Simulation summary

crystal  symmetry  method  result
hexagonal RbSc(SeO3)2  P6_3mc  r²SCAN  electron effective mass in the ab plane 1.4 mₑ; electron effective mass along [001] 22 mₑ
monoclinic Sr6IrIn2  P2_1/c  r²SCAN  volume per atom 40.9 A^3/atom